Calculated properties

[r²SCAN] polar orthorhombic ZrO2 with Sn substituting for 6.25% of the cations, stress-free, single Zr30Sn2O64 special quasirandom structure, collective polarization reversal through the Pbcm intermediate with oxygen crossing the cation planes (remark: the same calculation in r2SCAN+rVV10 missed its lab check; real films switch at far lower fields): intrinsic Ec from the steepest slope of the path (forward) = 14.2 MV/cm, intrinsic switching field from the maximum slope of the energy path, backward = 14.2 MV/cm
[r²SCAN] polar orthorhombic (Pca21) Hf0.5Zr0.5O2 with Y on 6.25% of the cation sites and compensating vacancies on 1.56% of the O sites, (111) film at -1% biaxial strain, one quasi-random Hf15Zr15Y2O63 cell, uniform polarization reversal with the polar and spacer layers swapping roles (remark: the same calculation in r2SCAN+rVV10 missed its lab check; real films switch at far lower fields): intrinsic Ec from the steepest slope of the path (forward) = 10.3 MV/cm, intrinsic switching field from the maximum slope of the energy path, backward = 8.3 MV/cm
[DFT-LDA] polar orthorhombic ZrO2 (space group 29) with cation-site Sr at 3.12% and compensating O vacancies on 1.56% of the O sublattice, film orientation (111), biaxial strain -3%, one Zr31SrO63 SQS, switching path: uniform, via Pbcm, oxygen through the cation planes (remark: the same calculation in r2SCAN+rVV10 missed its lab check; real films switch at far lower fields): intrinsic Ec from the steepest slope of the path (forward) = 13.3 MV/cm, intrinsic switching field from the maximum slope of the energy path, backward = 17.3 MV/cm
[DFT-LDA] polar orthorhombic (Pca21) HfO2, (101) film, biaxial strain ε = +1%, uniform switching, oxygen passing through the cation planes via the Pbcm structure (remark: the same calculation in r2SCAN+rVV10 missed its lab check; real films switch at far lower fields): intrinsic Ec from the steepest slope of the path (forward) = 19.6 MV/cm, intrinsic switching field from the maximum slope of the energy path, backward = 19.6 MV/cm